DFT results

## V12PbSr3O32 (space group #12)
r2SCAN+U results
formation enthalpy: -2.54 eV per atom

## Zr39C26H (space group #146), without spin polarization
r²SCAN results
formation enthalpy: -0.85 eV per atom